Simulation summary

compound; symmetry; system; functional; remark; result
ZnNi2Co; P4/mmm; -; MS2; -; net magnetization 0.70 Bohr magnetons per atom
Rb3TcO4; I-42m; -1% uniaxial strain along [100]; HLE17; -; theoretical smallest direct gap 1.183 eV
Al2NiIr2MnTi2; P-4m2; -; DFT (LDA); doubtful: it includes the strain energy of another functional's geometry; formation energy per atom -0.82 eV per atom
SrGeN2O8; C2/m; -; AM05; doubtful: it includes the strain energy of another functional's geometry; formation energy per atom -0.82 eV per atom
InBAs2; P3m1; -; DFT-HSE06; doubtful: it includes the strain energy of another functional's geometry; formation energy per atom 0.18 eV per atom
In3Pd4; R-3; +2.25% strain applied along the [1-100] axis; DFT-HSE06; -; volume per atom 17.2 Å3/atom
WUB4; Cmmm; -; PET-OMat-S (machine-learned potential); -; volume per atom 10.5 Å3/atom
MoRaF6; R-3m; biaxially strained by +2% in the (11-20) plane, cell otherwise fixed; DFT-HSE06; -; largest atomic spin magnetic moment 1.727 μB
CS14; R-3m; at 2 GPa; rVV10; -; theoretical VBM–CBM gap 2.04 eV
Pd8Ag; I4/mmm; -; DFT-r2SCAN; -; "lattice parameter a 8.338 Å; c-axis length 3.940 Å; ρ_calc 11.63 g cm⁻³; average nearest-neighbor distance ⟨d_NN⟩ 2.771 Å; shortest bond length from Pd to its first coordination sphere 2.767 Å; longest Pd–X distance (X = first-shell neighbor) 2.791 Å"
SnIn3Cu8; R3m; -; PET-MAD-S 1.6 (machine-learned potential); -; volume per atom 14.8 Å3/atom
NiV2Si2; P4/mbm; -; SevenNet-0 (machine-learned potential); -; volume per atom 12.6 Å3/atom
Y2Ag2HfZrS8; C2/m; -; SCAN; -; theoretical VBM–CBM gap 0.97 eV
Cd2Mg2CsAs3; P4mm; -; rSCAN; -; direction-averaged hole mass m_h (harmonic mean) 0.435 m0
Al2Ga3P2Sb3; I-4m2; +4.5% shear, axes [110] and [001]; M11-L; -; theoretical smallest direct gap 0.736 eV
InCu2TlCl6; R-3; -1.5% strain applied along the [11-20] axis; DFT-r2SCAN; -; "strain energy 0.255 meV atom⁻¹; uniaxial stress (tension positive) -0.157 GPa"
WGa12; Im-3; -; PET-OMat-S (machine-learned potential); -; volume per atom 17.7 Å3/atom
Co4PdCu; P-6; -; DFT (LDA); -; "electronic DOS in a window of about ±0.2 eV centered on the Fermi energy 0.960 states/eV per atom; spin polarization around the Fermi energy -70.26 %; largest atomic spin magnetic moment 1.685 μB"
MgLi2I4; P-1; -; DFT-r2SCAN; -; CBM effective mass 0.40 m0
NiCuPt; Imma; at 4.5 GPa; DFT (LDA); -; "electronic DOS in a window of about ±0.2 eV centered on the Fermi energy 1.353 states/eV per atom; spin polarization around the Fermi energy -40.60 %; largest atomic spin magnetic moment 0.371 μB"
Ni8Co2Rh; C2/m; -1.6% biaxial strain parallel to (010); PET-OMat-S (machine-learned potential); -; volume per atom 11.0 Å3/atom
Au2Pd2AgNi; P3m1; -; MACE-MPA-0 (machine-learned potential); -; formation energy per atom 0.05 eV per atom
V2Ti2SSe7; P3m1; -; r²SCAN+D3(BJ); -; formation energy per atom -1.01 eV per atom
CdInSbTe; R3m; -; DFT-PBEsol; -; "elastic constant C44 15.15 GPa; Poisson's ratio from the Hill-averaged bulk and shear moduli 0.316; longitudinal sound speed in the polycrystalline material 3.373 km s⁻¹; polycrystalline shear wave velocity 1.750 km s⁻¹; Θ_D (elastic) 179.1 K"